Within r2SCAN with HSE06 band edges, an O self-interstitial in yttrium tungsten oxide (Y6WO12) (#148) is found to have a transition level above valence band (+2/+1) of 0.61 eV, a transition level below conduction band (+2/+1) of 3.92 eV, a transition level above valence band (+1/0) of 1.14 eV, a transition level below conduction band (+1/0) of 3.39 eV, a transition level above valence band (0/-2) of 1.82 eV and a transition level below conduction band (0/-2) of 2.71 eV. As vacancy in CdSiAsP (Cc) was studied in hybrid DFT (HSE06), where its transition level above valence band (0/-1) equals 0.70 eV, its transition level below conduction band (0/-1) equals 1.11 eV, its transition level above valence band (-1/-2) equals 1.78 eV and its transition level below conduction band (-1/-2) equals 0.04 eV. A Br-site vacancy in thorium nitride bromide (#129) was studied in hybrid DFT (HSE06) (remark: further charges may be stable), where its transition level above valence band (+1/0) equals 2.93 eV, its transition level below conduction band (+1/0) equals 0.70 eV, its transition level above valence band (0/-1) equals 3.59 eV and its transition level below conduction band (0/-1) equals 0.04 eV. Within r2SCAN with HSE06 band edges, Si on the N site in wurtzite gallium mononitride (#186) is found to have a transition level above valence band (+2/+1) of 0.72 eV, a transition level below conduction band (+2/+1) of 2.48 eV, a transition level above valence band (+1/0) of 1.26 eV, a transition level below conduction band (+1/0) of 1.94 eV, a transition level above valence band (0/-1) of 1.82 eV and a transition level below conduction band (0/-1) of 1.38 eV. Experiment gives GaN (P63mc) a defect level below the conduction band of 29 meV (for Si, donor, from zero-field 1s-2p transition energy taken as 3/4 of binding energy, magneto-optical 1s-2p+ absorption), a defect level below the conduction band of 0.59 eV (for Si, deep trap associated with Si, not the shallow donor) and a defect level above the valence band of 0.19 eV (for Si, acceptor). Experiment gives GaN (wurtzite, P63mc) a defect level below the conduction band of 29 meV (for Si, donor, infrared spectroscopy) and a defect level above the valence band of 0.19 eV (for Si, deep acceptor, N site). Co on the Zn site in Zn2GeSiN4 (#4) (position 2a, x/a = 0.08, y/b = 0, z/c = 0.37) was studied in hybrid DFT (HSE06), where its transition level above valence band (+1/0) equals 0.64 eV and its transition level below conduction band (+1/0) equals 3.51 eV. Within PBE0, Mg on the Al site in α-aluminum(III) oxide is found to have a transition level above valence band (+1/0) of 0.66 eV and a transition level above valence band (0/-1) of 1.06 eV. In experiments on Al2O3 (sapphire, R-3c), the defect level above the valence band is 0.7 eV (single crystal, for Mg, 220 to 300 K, acceptor, thermal energy to free trapped hole, compensated crystals after UV excitation, thermal recombination kinetics). Within hybrid DFT (HSE06), As on Si's site in BeCdSi2P4 (I-4) (site 2d at 0 0.5 0.75) is found to have a transition level above valence band (+1/0) of 1.65 eV, a transition level below conduction band (+1/0) of 0.41 eV, a transition level above valence band (0/-1) of 1.89 eV and a transition level below conduction band (0/-1) of 0.17 eV. A substitutional Al dopant in diamond-cubic germanium (#227) was studied in r2SCAN with HSE06 band edges, where its transition level above valence band (0/-1) equals 0.01 eV and its transition level below conduction band (0/-1) equals 0.75 eV. In the lab, Ge (Fd-3m) shows a defect level above the valence band of 0.0102 eV (for Al, acceptor, ionization energy).